Simulation summary

[r2SCAN+SOC] intermetallic Ta2NbW5(100) surface [I4/mmm], 11.3 Å thick film: calculated energy band gap = 0.00 eV
[mBEEF] HgCd2S2Se [Cmc21]: volume = 27.1 Å^3/atom
[HSE06] barium lead magnesium fluoride Ba3PbMg2F12 [Amm2]: average nearest-neighbor distance around Pb (CN = 12) = 2.978 Å
[TASK] molybdenum indium oxide MoInO4 [P21/c]: maximum local spin moment = 1.009 Bohr magnetons